{"compound": "methyl-functionalized amorphous SiO2 (model of SiOCH) with 2.8 Si-CH3/nm² and 1.4 OH/nm²", "system": "reaction OH* + Si(nBu)(OH)3 → C4H11O3Si* + H2O (Si(nBu)(OH)3 = butyltrihydroxysilane), 1.45 nm² cell, gas at 10 Pa", "method": "transition-state theory on HSE06-D3(BJ)//r2SCAN+rVV10", "remark": "r2SCAN+rVV10 missed its lab check on sticking probabilities; one patch of a glass that a learned potential made; the slab may have a lower form", "log10(r_net / s⁻¹) per site at 150 °C, competing reactions neglected": -7.6, "log10(r_net / s⁻¹) per site at 250 °C, competing reactions neglected": -6.9, "log10(r_net / s⁻¹) per site at 350 °C, competing reactions neglected": -6.4, "log10(r_net / s⁻¹) per site at 450 °C, competing reactions neglected": -6.0}
{"compound": "bare ruthenium(0001)", "system": "reaction Si(OH)(OtBu)3 → C12H27O4Si* + H* (by O-H scission; Si(OH)(OtBu)3 = tris(tert-butoxy)(hydroxy)silane) at a full inhibitor layer of butanethiol (bound by BuSH → C4H9S* + ½ H2; 5.7 per nm²), less one molecule per cell,, 1.57 nm² cell, gas at 10 Pa", "method": "transition-state theory on optB88-vdW//r2SCAN+rVV10", "remark": "not checked against measurements; a structure isn't fully relaxed; a surface atom is drawn up, over an unknown barrier; from a constrained structure, not a true saddle; the final products' energy is unknown; the inhibitors move aside, over an unknown barrier; with estimated vibrations", "log10(r_net / s⁻¹) per site at 150 °C, competing reactions neglected": -60.5, "log10(r_net / s⁻¹) per site at 250 °C, competing reactions neglected": -49.4, "log10(r_net / s⁻¹) per site at 350 °C, competing reactions neglected": -41.8}
{"compound": "amorphous HfO2 with 6.7 OH per nm²", "system": "reaction [C8H17O3P]H* + Hf(NMe2)4 → [C8H17O3P]Hf(NMe2)3* + HNMe2 (Hf(NMe2)4 = tetrakis(dimethylamido)hafnium) at a full inhibitor layer of octylphosphonic acid (bound by OctPO3H2 + OH* → PC8H17O3* + H* + H2O; 5.0 per nm²), 1.19 nm² cell, gas at 10 Pa", "method": "transition-state theory on rev-vdW-DF2//r2SCAN+rVV10", "remark": "not checked against measurements; from a constrained structure, not a true saddle; one patch of a glass that a learned potential made; the final products' energy is unknown; the reference layer relaxed to a lower form; with estimated vibrations", "log10(r_net / s⁻¹) per site at 150 °C, competing reactions neglected": -94.1, "log10(r_net / s⁻¹) per site at 250 °C, competing reactions neglected": -77.6, "log10(r_net / s⁻¹) per site at 350 °C, competing reactions neglected": -66.4}
{"compound": "clean c-TaN(100), distorted", "system": "reaction HfCl4 → HfCl3* + Cl* at a full inhibitor layer of ethanol (bound by EtOH → C2H5O* + ½ H2; 7.8 per nm²), 1.54 nm² cell, gas at 10 Pa", "method": "transition-state theory on r2SCAN+rVV10", "remark": "not checked against measurements; from a constrained structure, not a true saddle; its electronic state is in doubt; the final products' energy is unknown; the ideal slab's distortion is peculiar to this cell; with estimated vibrations", "log10(r_net / s⁻¹) per site at 150 °C, competing reactions neglected": -40.1, "log10(r_net / s⁻¹) per site at 250 °C, competing reactions neglected": -32.6, "log10(r_net / s⁻¹) per site at 350 °C, competing reactions neglected": -27.5}
{"compound": "bare copper(110)", "system": "reaction Ru(tmm)(CO)3 → Ru(CO)3* + tmm* (Ru(tmm)(CO)3 = tricarbonyl(trimethylenemethane)ruthenium) at a full inhibitor layer of aniline (bound by aniline → C6H6N* + ½ H2; 3.7 per nm²), 1.08 nm² cell, gas at 10 Pa", "method": "transition-state theory on optB88-vdW//r2SCAN+rVV10", "remark": "not checked against measurements; a surface atom is drawn up, over an unknown barrier; from a constrained structure, not a true saddle; the final products' energy is unknown; with estimated vibrations", "log10(r_net / s⁻¹) per site at 150 °C, competing reactions neglected": -41.2, "log10(r_net / s⁻¹) per site at 250 °C, competing reactions neglected": -33.5, "log10(r_net / s⁻¹) per site at 350 °C, competing reactions neglected": -28.3}
{"compound": "TiN(111) + 1 ML O (next-layer N sites) + 1/3 ML H (on O)", "system": "reaction O-H* + Ru(tmm)(CO)3 → O-Ru(CO)3(tmm·H)* (Ru(tmm)(CO)3 = tricarbonyl(trimethylenemethane)ruthenium) at a full inhibitor layer of 3-hexyne (bound by hexyne + H* → C6H11*; 3.1 per nm²), less one molecule per cell,, 1.62 nm² cell, gas at 10 Pa", "method": "transition-state theory on r2SCAN+rVV10", "remark": "not checked against measurements; from a constrained structure, not a true saddle; the final products' energy is unknown; with estimated vibrations", "log10(r_net / s⁻¹) per site at 150 °C, competing reactions neglected": -32.1, "log10(r_net / s⁻¹) per site at 250 °C, competing reactions neglected": -26.1, "log10(r_net / s⁻¹) per site at 350 °C, competing reactions neglected": -21.9}
{"compound": "hydroxylated monoclinic ZrO2(-111), with 4.5 bridging OH per nm², carrying the product of O-H* + Mo(NtBu)2(NMe2)2 → O-Mo(NtBu)2(NMe2)* + HNMe2", "system": "reaction Mo(NtBu)2(NMe2)* + H2 → MoH(NtBu)(NHtBu)(NMe2)*, 1.33 nm² cell, gas at 10 Pa", "method": "transition-state theory on optB88-vdW//r2SCAN+rVV10", "remark": "not checked against measurements; the product can fall back, so it assumes a further step that takes 1 s; with estimated vibrations", "log10(r_net / s⁻¹) per site at 150 °C, competing reactions neglected": -18.1, "log10(r_net / s⁻¹) per site at 250 °C, competing reactions neglected": -15.7, "log10(r_net / s⁻¹) per site at 350 °C, competing reactions neglected": -15.1, "log10(r_net / s⁻¹) per site at 450 °C, competing reactions neglected": -14.6}
{"compound": "bare cobalt(0001)", "system": "reaction [C5H14NSi]* + CoCp(CO)2 → C5H5* + [C5H14NSi]Co(CO)2* (CoCp(CO)2 = dicarbonyl(cyclopentadienyl)cobalt) at a full inhibitor layer of (dimethylamino)trimethylsilane (bound by SiMe3(NMe2) → SiC5H14N* + ½ H2; 2.0 per nm²), less one molecule per cell,, 1.47 nm² cell, gas at 10 Pa", "method": "transition-state theory on optB88-vdW//r2SCAN+rVV10", "remark": "not checked against measurements; from a constrained structure, not a true saddle; with estimated vibrations", "log10(r_net / s⁻¹) per site at 150 °C, competing reactions neglected": -18.1, "log10(r_net / s⁻¹) per site at 250 °C, competing reactions neglected": -12.1, "log10(r_net / s⁻¹) per site at 350 °C, competing reactions neglected": -8.1}